Simulation summary

* amorphous oxide with a metal composition of In:Ga:Zn = 3:1:1, In atom (bonded to 5 O; 2.71 Å from the defect) at interstitial H (charge -1; as H on metal; nearest metals Zn at 1.6 Å, In at 2.0 Å, In at 2.7 Å, Ga at 3.1 Å and In at 3.4 Å): r2SCAN (remark: not checked against measurements; a learned potential made the glass; usually not the lowest form at this charge; without the cell's charged background, about 0.2 eV higher per unit of positive charge; with the core hole its sign may differ) initial-state In 1s core-level binding energy shift relative to the In average in the defect-free film -0.17 eV, initial-state In 1s core-level shift (CLS) from the same atom's binding energy in the pristine structure -0.06 eV
* a-InZnO (In:Zn = 1:5), Zn atom (bonded to 5 O; to 4 O without the defect; 3.92 Å from the defect) at an O vacancy (charge 0; the missing O was bonded to 4 Zn; nearest metals Zn at 1.6 Å, Zn at 1.8 Å, Zn at 1.8 Å, Zn at 2.2 Å and Zn at 2.7 Å): HSE06 on r2SCAN geometries (remark: such values missed their lab check; a learned potential made the glass; it may ionize in a larger cell) electric quadrupole interaction constant C_Q(⁶⁷Zn) 26.8 MHz
* gaseous MgCp(CF3), name: (cyclopentadienyl)(trifluoromethyl)magnesium: ωB97M-V//ωB97X-D3(BJ) C 2p contribution to the orbital from which the electron is removed in vertical ionisation 98 %, root-mean-square radius of the orbital emptied on vertical ionisation 1.7 Å
* a-InZnO (In:Zn = 5:1), O atom (neighbours In at 2.06 Å (which has 5 O), In at 2.16 Å (5 O), In at 2.32 Å (6 O); 2.36 Å from the defect) at an O vacancy (charge +2; the missing O was bonded to 4 In; nearest metals In at 2.1 Å, In at 2.2 Å, In at 2.4 Å, In at 2.8 Å and In at 3.6 Å), broadening width 1 eV, energies corrected to reproduce the experimental peak in ZnO: r2SCAN with half a core hole (remark: such values missed their lab check; a learned potential made the glass) O K-edge absorption threshold (taken at a cross-section of 0.25 Mb) 529.89 eV, normalized first moment of the O K-edge XAS spectrum over 528–548 eV 537.99 eV, E_peak (O K-edge XAS, peak 1 of 4) 533.4 eV, absorption peak position E_peak at the O K edge (peak 2 of 4) 536.3 eV, O K-edge absorption peak energy (3rd of 4 peaks) 541.5 eV, 4th peak energy in O K-XANES (of 4 peaks) 546.7 eV
* slab model of the orthorhombic Pca21 ZrO2 (001) surface (free-standing, 6 cation layers), polar c axis, 1×2 supercell, 2 OH⁻ adsorbed on the positive surface and as many H⁺ on the negative, 2 Sm substituting for Zr and 1 O vacancy, all per 53 Å² cell, dopants in the central layers: r2SCAN+rVV10 (remark: not checked against measurements; the doped film is only metastable) average ECN of Sm 5.9, mean Sm bond distance 2.308 Å, average q_Bader(Sm) 2.12 e, min. Sm–Sm pair distance 3.50 Å, distance from the O vacancy to the nearest Sm atom 1.89 Å, change in bond vectors far from the dopant atoms (mean) 0.15 Å
* an extra Co atom in amorphous ZnSnO3, charge +2, mean over cells: r2SCAN+rVV10 on r2SCAN geometries (remark: not checked against measurements; a learned potential made the glass; charge or spin leaves the guest in some cells) migration energy barrier to a distance of 10 Å, referenced to the lowest site 2.02 eV
* AlH(CH3)2Cl* + Cu* → Al(CH3)2Cl* + CuH* on η2-CuAl(001) (axes b < c < a) with mixed Al/Cu termination: r2SCAN+rVV10//rev-vdW-DF2 (remark: this method puts whole depositions too far uphill) reaction energy E_rxn, non-interacting separate adsorbates -0.78 eV
* O2 Ru1 (P4_2/mnm), rutile-type structure, shear on (001) along [010], other stresses relaxed: r2SCAN (remark: this method missed its lab check) theoretical strength in shear τth (first local maximum of the Cauchy stress) 35.6 GPa, τ_ideal/G 0.290
* GaN (F-43m), (110) surface, 19.1 Å slab, relaxed in the 1×1 cell, cut between atomic planes 1.59 Å apart, with Ga and N outermost on both sides, for the outermost N atom: r2SCAN z − z_bulk (z along the outward surface normal) 0.02 Å, in-plane shift Δr∥ from the bulk lattice site 0.01 Å, net Bader charge -1.53 e, minimum N-Ga distance 1.842 Å
* baddeleyite (ZrO2), nearest-neighbor Si_{Zr}–F_{O} pair, charge 0, spin 1/2, on the O site with 4 Zr at a mean 2.21 Å, about C1 symmetry, nucleus: O with 1 Si at 1.66 Å and 2 Zr at 2.13 to 2.22 Å, 1.66 Å from the atom with the most spin: HSE06 (remark: this charge is never the stable one) smallest-magnitude principal value of the ¹⁷O hyperfine tensor -52.5 MHz, intermediate-magnitude principal value of the ¹⁷O hyperfine tensor -54.0 MHz, oxygen-17 hyperfine interaction tensor eigenvalue farthest from zero -79.3 MHz, A_iso^core(¹⁷O) 5.49 MHz
* subsurface interstitial B under the Ru(10-10) surface, 1.4 B atoms/nm², most stable site up to 2.15 Å deep: BEEF-vdW on rescaled rev-vdW-DF2 geometries (remark: the same calculation in rev-vdW-DF2 missed its lab check on pure metals; a host atom moved far off its site) absorption energy of B relative to BH3(g) − 3/2 H2(g) (negative = exothermic) -0.57 eV, energy relative to the B adatom 0.53 eV
* vapor-phase conversion of HfF4 to Hf(CH3CH(CH3)O)F3 by protonolysis with CH3CH(CH3)OH (byproduct HF): PW6B95-D3(BJ)//ωB97X-D3(BJ) (remark: the same calculation in ωB97M-V missed its lab check on transition metals' reaction enthalpies) heat of reaction ΔH at 298 K 24.1 kJ mol⁻¹
* bare buckled-dimer Ge(100)-p(2×2) + Cl (1.6 nm⁻²), recoil ejection of Cl from the surface, 4.011 eV primary knock-on atom Cl in the topmost position, 1 Cl–Ge bond to the slab, directed along the normal toward vacuum, 1.28 nm² cell, 0 K, one simulation: r2SCAN molecular dynamics local moment μ_Cl (within atomic spheres, t = 13.16 fs) 0.00 μ_B, local moment μ_Cl (within atomic spheres, t = 24.93 fs) 0.00 μ_B, local moment μ_Cl (within atomic spheres, t = 42.28 fs) 0.00 μ_B, local moment μ_Cl (within atomic spheres, t = 64.3 fs) 0.37 μ_B, local moment μ_Cl (within atomic spheres, t = 90.46 fs) 0.42 μ_B
* reaction ZrI* → Zr* + I* on Al-terminated D023-ZrAl3(110): RPBE//rev-vdW-DF2 intrinsic activation energy of the surface step, from the adsorbed reactant 1.00 eV
* amorphous oxide with a metal composition of In:Ga:Zn = 1:4:1, Ga atom (bonded to 4 O at 1.79 to 1.88 Å), non-defective cell, melt-quench realization 4: HSE06 on r2SCAN geometries (remark: such values missed their lab check; a learned potential made the glass) ⁷¹Ga C_Q -20.3 MHz
* gas-phase dissociative electron attachment e⁻ + Co(vtms)(CO)(NO) → Co(CO)(NO)⁻ + SiMe3(vinyl), vtms: vinyltrimethylsilane: PBE0-D3(BJ)//ωB97X-D3(BJ) (remark: not checked against measurements) thermodynamic threshold energy at 0 K 0.06 eV
* glassy SiO_x at x = 1.75 (Si40O70 structural model), reaction Si-O + H2 → Si-H + H-O of one molecule with one Si-O bond, mean value for 3 representative bonds: PBE0-D3(BJ) on r2SCAN+rVV10 geometries (remark: the same calculation in r2SCAN+rVV10 missed its lab check on reaction energies; the glass is a bond-switching model) energy of reaction from the separated gas molecule and glass, negative when energetically favored 1.63 eV
* gas-phase dissociation Hf(NHtBu)(OMe)3 → Hf(NHtBu)(OMe)2 + OCH3: PBE0-D3(BJ)//ωB97X-D3(BJ) (remark: not checked against measurements) dissociation energy at 0 K 4.91 eV
* 4H-SiC, nearest-neighbor S_{C}–N_{C} pair, ground-state structure at each charge state q: r2SCAN (remark: not checked against measurements) relaxation volume ΔV_rel of the +1 charge state, Fermi energy at the valence band edge 9.1 Å3, ΔV_rel (q = +1, EF = EC) 9.5 Å3, change in formation energy per unit tensile biaxial strain in the (001) plane for charge state +1 with the Fermi level at the valence band maximum -336 meV/%, dE_f/dε for uniaxial stress ∥ [100] (ε > 0 in tension, q = +1, EF = E_VBM, min. over orientations) -159 meV/%, upper limit over orientations of the formation energy vs. tensile strain slope, uniaxial stress along [100], charge +1, Fermi energy at the valence band edge -85 meV/%
* splitting of surface-bound (CH3)2NNH2 into surface-bound CH3N(CH2)NH2 and H on the iridium (111) surface already carrying 1.9 ethylcyclopentadienyl ligands per square nanometer, in-plane cell area 1.61 nm²: harmonic transition-state theory on r2SCAN+rVV10//rev-vdW-DF2 (remark: the same calculation in rev-vdW-DF2 missed its lab check on clean surfaces' barriers; may be too fast, as any rise to the separated fragments isn't counted) lg(k_fwd/s⁻¹) at 200 °C 6.5, lg(k_fwd/s⁻¹) at 300 °C 7.6, lg(k_fwd/s⁻¹) at 400 °C 8.3
* Si(100)-2×1 with the dangling bond of every dimer atom saturated by one Cl, etch step Cl2(g) → Cl (on a further Si) + Cl (on a further Si and its neighbour Si), with the surface's Si-Si parted (the first reaction of Cl2 near the C-Si dimer bond of (*Si)2(*SiCl)CCl; C in place of the reacting Si atom), simulation cell of 1.18 nm²: transition-state theory on r2SCAN+rVV10 (remark: this method missed its lab check on barriers; a higher saddle may lie on the way; a lower path may exist; another bond may react more easily) log10 of the reaction rate per free site in s⁻¹ from the gas phase at 1 Torr and 25 °C -3.6, log10 of the reaction rate per free site in s⁻¹ from the gas phase at 1 Torr and 250 °C -1.1, log10 of the reaction rate per free site in s⁻¹ from the gas phase at 1 Torr and 600 °C 0.4, decadic logarithm of the barrier-crossing rate constant in s⁻¹ from the adsorbed state at 25 °C 3.1, decadic logarithm of the barrier-crossing rate constant in s⁻¹ from the adsorbed state at 250 °C 6.6
* the reaction BH2OC(CH3)(CHC(CH3)(O))* → BHOC(CH3)(CHC(CH3)(O))* + H* on Rh(100): r2SCAN+rVV10//rev-vdW-DF2 (remark: the same calculation in rev-vdW-DF2 missed its lab check; a lower, chelated state may have been missed) intrinsic activation energy of the surface step, from the adsorbed reactant 0.25 eV
* one K atom on free-standing monolayer 1H-MoS2 with O in place of both S atoms of one column: RPBE on r2SCAN+rVV10 geometries (remark: not checked against measurements) penetration barrier through the sheet from the landing site 9.76 eV
* a-InGaO (In:Ga = 1:5), Ga atom (bonded to 5 O; 3.47 Å from the defect) at an O vacancy holding one H (charge -1; as H on metal; the missing O was bonded to 1 In and 2 Ga; nearest metals Ga at 1.3 Å, Ga at 2.0 Å, In at 2.2 Å, Ga at 3.5 Å and Ga at 3.6 Å): HSE06 on r2SCAN geometries (remark: such values missed their lab check; a learned potential made the glass; metals trap two of the electrons, and in HSE06 such forms are almost never as stable as charge +1) ⁷¹Ga C_Q 11.1 MHz